C6H5AgN2O2S in P212121 | r2SCAN+rVV10 | convex hull distance ΔE<sub>hull</sub>: 267 meV atom⁻¹ | cohesive energy E<sub>c</sub>: 4.86 eV/atom | mass density: 2.60 g cm⁻³
NpBr<sub>2</sub>Cl<sub>3</sub> in Imm2 | r2SCAN+rVV10 | energy separation to the next valence band of the same spin: 0.00 eV
PdAu3Al in C2/m | r²SCAN | unscreened intraband plasma energy: 5.72 eV | lowest bare plasma energy over all polarisations: 5.34 eV | negative of the ratio of the real to the imaginary part of the permittivity at 633 nm: 0.99 | absorptance averaged over the solar spectrum in the opaque limit: 27 % | visible light transmittance of a 10 nm film: 33 % | hyperbolic window width: 0.00 eV
CsRb3Cu2As2 in Pm | r2SCAN+rVV10 | principal component of the electric field gradient at the cesium site: -8.25 ×10²¹ V/m² | (V<sub>xx</sub> − V<sub>yy</sub>)/V<sub>zz</sub> at the Cs site: 0.22 | magnitude of C<sub>Q</sub>(Cs): 0.684 MHz | highest NQR transition frequency for Cs: 0.146 MHz | principal component of the electric field gradient at the copper site: -9.29 ×10²¹ V/m² | (V<sub>xx</sub> − V<sub>yy</sub>)/V<sub>zz</sub> at the Cu site: 0.08
KCuOsCl6 in C2 | r2SCAN+rVV10 | magnetization M: 0.2 μ_B/atom
Cs<sub>3</sub>Cr<sub>2</sub>O<sub>8</sub>H in C2/m | r²SCAN | average Bader charge of Cs: 0.91 e | average Bader charge of Cr: 2.17 e | average Bader charge of O: -0.96 e | average Bader charge of H: 0.63 e
Rb2PdCrS4 in Fddd | r2SCAN+rVV10 | V/N: 26 Å3/atom
K<sub>3</sub>Cu<sub>2</sub>CoF<sub>9</sub> in P4/mmm | r2SCAN+U | nearest-neighbour bond length d(Cu–F): 1.91 Å | nearest-neighbour bond length d(Co–F): 2.02 Å | nearest-neighbour bond length d(K–F): 2.79 Å
Sc<sub>2</sub>MgCSb in P4/mmm | r²SCAN | density of states at the Fermi level: 0.37 per eV per atom
Zr<sub>2</sub>CrFe<sub>3</sub> in P6<sub>3</sub>/mmc | r²SCAN | hyperbolic window width: 0.00 eV | mean interband ε″ (800–2500 nm): 54
Ce<sub>2</sub>CuSbS<sub>5</sub> in Ima2 | r²SCAN | magnitude of the Ce spin magnetic moment with spin-orbit coupling: 0.98 Bohr magnetons
C<sub>20</sub>H<sub>18</sub>I<sub>2</sub>N<sub>2</sub>O<sub>6</sub>Pd in P-1 | r2SCAN+rVV10 | nearest-neighbour bond length d(H–O): 1.00 Å | nearest-neighbour bond length d(H–C): 1.08 Å | nearest-neighbour bond length d(N–C): 1.16 Å | nearest-neighbour bond length d(C–O): 1.22 Å | shortest C–C bond length: 1.38 Å | nearest-neighbour bond length d(Pd–C): 1.94 Å